{"compound": "BiSbTe3", "space_group": "P2/m, No. 10", "system": "nanosheet, 1 layer thick", "method": "r²SCAN+D3(BJ)", "remark": "doubtful", "hole effective mass m_h* harmonically averaged over directions [m_e]": 0.264}
{"compound": "In3Ag4Au", "space_group": "P-6m2, No. 187", "system": "magnesium on the indium site (next to 12 In), 1 in every 12 substituted", "method": "MACE-MPA-0 (machine-learned potential)", "substitution energy E_sub [eV]": -0.4}
{"compound": "sodium indium tungstate (NaInW2O8)", "space_group": "P2, No. 3", "system": "neutral missing oxygen atom (site 3 of 4), pure-element reservoirs, 24-atom supercell", "method": "LDA", "formation energy E_f [eV]": 4.4}
{"compound": "Sc3B5As4P4", "space_group": "Pm, No. 6", "method": "PBE", "near-Fermi-level density of states (DOS, window half-width ≈ 0.4 eV) [states/eV per atom]": 0.306}
{"compound": "Cd3HgZn2S6", "space_group": "Cm", "system": "Mg substituting for Cd (site 2 of 3), 1 in 9", "method": "PBE", "substitution energy E_sub [eV]": -1.6}
{"compound": "ScInAl2N4", "space_group": "R-3m", "system": "(11-20) surface, 7.7 Å film", "method": "rev-vdW-DF2", "work function Φ [eV]": 4.6}
{"compound": "Zn4SnSiGe2N8", "space_group": "P1", "method": "PBE", "formation energy [eV/atom]": -0.4}
{"compound": "AuMg3", "space_group": "P63/mmc, No. 194", "system": "(0001) slab, 4.3 Å slab", "method": "PBE", "remark": "doubtful", "near-Fermi-level density of states (DOS, window half-width ≈ 0.2 eV) [states/eV per atom]": 0.371}
{"compound": "TiCu2Co", "space_group": "P4mm, No. 99", "system": "(110) slab, 8.6 Å slab", "method": "MACE-MPA-0 (machine-learned potential)", "surface formation energy [J m-2]": 1.6}
{"compound": "ordered Cd0.2Zn0.8Se", "space_group": "R3m, No. 160", "system": "(11-20) slab, 6.2 Å slab", "method": "PBE", "average nearest-neighbor distance ⟨d_NN⟩ [angstrom]": 2.454, "extent of the slab's atomic coordinates along the surface normal [angstrom]": 4.790, "smallest interatomic separation [angstrom]": 2.412}
{"compound": "CsLuS2", "space_group": "R-3m", "system": "(11-20) surface, 8.1 Å film", "method": "r²SCAN", "ionization potential (IP) [eV]": 4.4}
{"compound": "Sn2CuAu", "space_group": "P-6m2, No. 187", "method": "PBEsol", "elastic stiffness c33 [GPa]": 169.9, "elastic stiffness c44 [GPa]": 42.56}
{"compound": "Ga3In3Sb2As4", "space_group": "Cm, No. 8", "method": "PBEsol", "formation energy [eV/atom]": -0.2}
{"compound": "Ga5NP4", "space_group": "R3m, No. 160", "system": "neutral missing phosphorus atom (site 3 of 4), 30 atoms per supercell", "method": "HSE06", "remark": "doubtful", "net spin magnetic moment per cell [Bohr magnetons]": 0.500, "maximum atom-resolved spin moment [Bohr magnetons]": 0.106}
{"compound": "aluminium niobate (AlNbO4)", "space_group": "Cmmm, No. 65", "system": "(010) slab, 13.2 Å slab", "method": "PBE", "average nearest-neighbor distance ⟨d_NN⟩ [angstrom]": 1.916, "extent of the slab's atomic coordinates along the surface normal [angstrom]": 12.59, "smallest interatomic separation [angstrom]": 1.853}
{"compound": "Ge2Si2N4SO", "space_group": "Cm", "method": "PBEsol+D3", "remark": "doubtful: it includes the strain energy of another functional's geometry", "alloy formation enthalpy from the Cm parent compounds GeSiN2O and GeSiN2S [meV atom⁻¹]": -58.94}
{"compound": "NiCr2Se4", "space_group": "Fd-3m", "method": "RPBE", "remark": "doubtful: it includes the strain energy of another functional's geometry", "formation energy [eV/atom]": -0.4}
{"compound": "Ni3CoFe2B6", "space_group": "Amm2, No. 38", "system": "copper on the nickel site (site 2 of 2), 1 in every 6 substituted", "method": "r²SCAN", "near-Fermi-level density of states (DOS, window half-width ≈ 0.4 eV) [states/eV per atom]": 0.311, "spin polarization near the Fermi level [%]": -8.25, "net spin magnetic moment per cell [Bohr magnetons]": 7.284, "maximum atom-resolved spin moment [Bohr magnetons]": 1.710}
{"compound": "BiSbSeTe2", "space_group": "R3m, No. 160", "system": "germanium on the antimony site, 1 in every 7 substituted", "method": "PET-OMAD-S+D3(BJ) (machine-learned potential)", "substitution energy E_sub [eV]": 0.0}
{"compound": "ordered Ga0.125Al0.875N", "space_group": "Cm, No. 8", "method": "HSE06", "calculated largest gap near E_F [eV]": 5.401, "calculated occupied-unoccupied gap [eV]": 5.401}
{"compound": "α-zirconium monosilicide", "system": "neutral missing zirconium atom, 32 atoms per supercell", "method": "LAK", "near-Fermi-level density of states (DOS, window half-width ≈ 0.4 eV) [states/eV per atom]": 0.368}
{"compound": "FeCo", "space_group": "Pm-3m, No. 221", "system": "(110) slab, 7.8 Å slab", "method": "revPBE", "work function Φ [eV]": 4.0}
{"compound": "BiAsAl2O6", "space_group": "Pm, No. 6", "method": "MACE-MPA-0 (machine-learned potential)", "alloy formation enthalpy from the R3m parent compounds BiAlO3 and AsAlO3 [meV atom⁻¹]": 7.353}
{"compound": "WNbTaSi6", "space_group": "P2, No. 3", "system": "indium on the silicon site (next to 1 Nb, 9 Si, 1 Ta and 3 W), 1 in every 24 substituted", "method": "PBE", "near-Fermi-level density of states (DOS, window half-width ≈ 0.4 eV) [states/eV per atom]": 0.304}